DFT results

post-perovskite MgGeO3 [Cmcm], +0.75% uniaxial strain along [010] | r2SCAN | lowest optical phonon at the zone centre (negative if imaginary) 127.1 cm⁻¹ | mean electronic relative permittivity 3.650 | long-wavelength refractive index (mean over directions) 1.911 [expt.: unstrained MgGeO3 (phase not stated): refractive index = 1.759 (at 589 nm, greatest principal value)]
HfO8Si2Sn [#10], cell parameters taken from SnGeSi2O8 | LDA | theoretical band gap 1.9 eV
4H-SiC [P63mc], -0.5% biaxial strain in the (11-20) plane | r2SCAN | lowest optical phonon at the zone centre (negative if imaginary) 199.9 cm⁻¹ | mean lattice thermal conductivity at 300 K 430.5 W/(m K) | lattice thermal conductivity across the c axis at 300 K 461.8 W/(m K) | lattice thermal conductivity along the c axis at 300 K 367.8 W/(m K) | mean lattice thermal conductivity at 300 K with a single isotope of each element 487.0 W/(m K) [expt.: SiC (4H, P63mc): thermal conductivity = 4.8 W/(cm K) (single crystal, 5e+15 carriers per cm³, in the basal plane, 298 K, n-type, steady-state temperature difference); unstrained SiC (4H, P63mc): thermal conductivity = 4.9 W/(cm K) (300 K), thermal conductivity = 345 W/(m K) (single crystal, along c, 300 K, semi-insulating)]
Ga3AlN4 [Pm] | PBEsol | mean electronic relative permittivity 5.506 | long-wavelength refractive index (mean over directions) 2.346
Ag3NbS2Te2 [#5] | r2SCAN | transverse speed of sound in a polycrystal 1.232 km/s | elastic Debye temperature 137.8 K
AgAlTa2 [#139] | LDA (remark: without LO-TO splitting) | top optical phonon 300 cm⁻¹
ordered In0.25Ga0.75P0.5Sb0.5 [#115], cell parameters taken from InGa3P2As2 | r2SCAN | theoretical smallest direct gap 0.236 eV
CaCd3 [#221], cell parameters taken from CaIn3 | PBEsol | density of states within about 0.2 eV of the Fermi level 0.549 states/eV per atom | mean Fermi velocity 8.109 10⁵ m/s | Drude plasma energy (mean over directions) 7.250 eV | resistivity times mean free path, ρλ (mean over directions) 9.279 10⁻¹⁶ Ω m²
RbCd4P2As [R-3m], +0.5% biaxial strain in the (0001) plane | PBEsol | volume 25 Å³ per atom
ordered W0.75Mo0.25S0.5Se1.5 [#156], (0001) biaxial strain, ε = +1.5% | GFN1-xTB (tight binding) (remark: doubtful: it relaxed to a cell whose proportions differ from the given one's by over 8%) | lowest optical phonon at the zone centre (negative if imaginary) 14.07 cm⁻¹
Au5Nb [#65], uniaxially strained by -1.6% along [001] | r2SCAN (remark: without LO-TO splitting) | top optical phonon 166 cm⁻¹
ZnCu6Si [P-6m2] | PBEsol | density of states within about 0.2 eV of the Fermi level 0.293 states/eV per atom